Simulation summary

* gaseous MoCl3(NEt2), name: trichloro(diethylamido)molybdenum: binary-encounter-Bethe (BEB) theory on Hartree-Fock orbitals with an ωB97M-V threshold (remark: not checked against measurements; Hartree-Fock's electronic state may differ from DFT's) total electron-impact ionization cross section at the peak 25.1 Å², incident electron energy at maximum ionization cross section 76 eV
* Mo (110), bare, reaction Mo(NMe2)4 → Mo(NMe2)3* + NMe2* (Mo(NMe2)4 = tetrakis(dimethylamido)molybdenum) at a full inhibitor layer of acetylacetone (enol) (bound by Hacac → C5H7O2* + ½ H2; 3.3 per nm²), 1.54 nm² supercell, gas pressure 10 Pa: transition-state theory on rev-vdW-DF2//r²SCAN+rVV10 (remark: not checked against measurements; from a constrained structure, not a true saddle; the final products' energy is unknown; the inhibitors move aside, over an unknown barrier; with estimated vibrations) base-10 logarithm of the per-site net rate in s⁻¹ at 150 °C, assuming no competing reactions -59.4, base-10 logarithm of the per-site net rate in s⁻¹ at 250 °C, assuming no competing reactions -49.1, base-10 logarithm of the per-site net rate in s⁻¹ at 350 °C, assuming no competing reactions -42.1
* wurtzite-structure GaN containing 8.33 at.% magnesium and 8.33 at.% zirconium relative to total cations, zero stress, one Ga₄₀Mg₄Zr₄N₄₈ special quasirandom structure (SQS): GGA-PBEsol (remark: the same calculation in r2SCAN+rVV10 missed its lab check) ε∞,⊥ 6.10, out-of-plane optical dielectric constant (parallel to c) 6.31
* amorphous In-Ga oxide (In:Ga = 1:2), O atom (bonded to 2 In and 2 Ga; to 2 In and 1 Ga without the defect; 2.93 Å from the defect) at an O vacancy holding one H (charge -1; as H on metal; the missing O was bonded to 2 In and 2 Ga; nearest metals Ga at 1.9 Å, Ga at 2.4 Å, In at 2.5 Å, In at 2.6 Å and In at 2.7 Å): r²SCAN (remark: not checked against measurements; a learned potential made the glass; metals trap two of the electrons, and in HSE06 such forms are almost never as stable as charge +1; without the cell's charged background, about 0.2 eV higher per unit of positive charge; with the core hole its sign may differ) initial-state O 1s core-level binding energy shift relative to the O average in the defect-free film 0.32 eV, O 1s binding energy shift in the initial-state approximation, relative to the same atom without the defect 0.31 eV